{"formula": "(100)-oriented orthorhombic OZn surface", "sg": "Pbca", "case": "8.2 Å thin film", "xc": "optB86b-vdW", "remark": "doubtful: it includes the strain energy of another functional's geometry", "surface energy σ [J m⁻²]": 0.8}
{"formula": "(100)-oriented monoclinic BiBrMgS2 surface", "sg": "C2/m", "case": "12.6 Å thin film", "xc": "HISS", "remark": "doubtful: it includes the strain energy of another functional's geometry", "surface energy σ [J m⁻²]": 0.3}
{"formula": "(10-10)-oriented hexagonal Ag3Pt2Sc3 surface", "sg": "P-62m", "case": "18.8 Å thin film", "xc": "SevenNet-l3i5 (machine-learned potential)", "surface energy σ [J m⁻²]": 1.3}
{"formula": "(010)-oriented monoclinic Au2RhSr8 surface", "sg": "C2/m", "case": "9.6 Å thin film", "xc": "rev-vdW-DF2", "remark": "doubtful: it includes the strain energy of another functional's geometry", "surface energy σ [J m⁻²]": 0.4}
{"formula": "(11-20)-oriented hexagonal ordered SrZnGe0.5Sn0.5 surface", "sg": "P-6m2", "case": "8.9 Å thin film", "xc": "MS-PBEl", "remark": "doubtful: it includes the strain energy of another functional's geometry", "surface energy σ [J m⁻²]": 0.8}
{"formula": "(100)-oriented orthorhombic NiSiV surface", "sg": "Pnma", "case": "5.9 Å thin film", "xc": "hybrid DFT (HSE06)", "remark": "doubtful: it includes the strain energy of another functional's geometry", "surface energy σ [J m⁻²]": 2.8}
{"formula": "(100)-oriented monoclinic CGeSi2 surface", "sg": "C2", "case": "17.2 Å thin film", "xc": "MACE-MPA-0 (machine-learned potential)", "surface energy σ [J m⁻²]": 0.9}
{"formula": "(001)-oriented orthorhombic GeTi3 surface", "sg": "Cmcm", "case": "9.1 Å thin film", "xc": "hybrid DFT (HSE06)", "remark": "doubtful: it includes the strain energy of another functional's geometry", "surface energy σ [J m⁻²]": 2.2}
{"formula": "(100)-oriented tetragonal BaScSn surface", "sg": "P4/nmm", "case": "7.4 Å thin film", "xc": "DFT (r2SCAN)", "surface energy σ [J m⁻²]": 0.8}
{"formula": "(001)-oriented tetragonal CuMgP surface", "sg": "P4/nmm", "case": "6.1 Å thin film", "xc": "LAK", "remark": "doubtful: it includes the strain energy of another functional's geometry", "surface energy σ [J m⁻²]": 0.8}
{"formula": "(100)-oriented tetragonal AgMnZn surface", "sg": "P4/nmm", "case": "4.2 Å thin film", "xc": "PET-OMat-S (machine-learned potential)", "surface energy σ [J m⁻²]": 1.3}
{"formula": "GaAlN2", "sg": "Cm", "case": "(010) surface, 7.9 Å film", "xc": "PBEsol+D3", "remark": "doubtful: it includes the strain energy of another functional's geometry", "surface energy σ [J m⁻²]": 2.5}
{"formula": "(10-10)-oriented trigonal GaRh3Sc2 surface", "sg": "P-3m1", "case": "11.4 Å thin film", "xc": "hybrid DFT (HSE06)", "remark": "doubtful: it includes the strain energy of another functional's geometry", "surface energy σ [J m⁻²]": 2.1}
{"formula": "(100)-oriented tetragonal Ge2SrZn2 surface", "sg": "P4/nmm", "case": "6.5 Å thin film", "xc": "hybrid DFT (HSE06)", "remark": "doubtful: it includes the strain energy of another functional's geometry", "surface energy σ [J m⁻²]": 0.8}
{"formula": "(110)-oriented tetragonal HfMoNiTi surface", "sg": "P4mm", "case": "11.2 Å thin film", "xc": "PET-OMat-S (machine-learned potential)", "surface energy σ [J m⁻²]": 2.0}
{"formula": "Fe3Co", "sg": "P4/nmm", "case": "(100) surface, 5.6 Å film", "xc": "DFT-PBEsol", "surface energy σ [J m⁻²]": 3.0}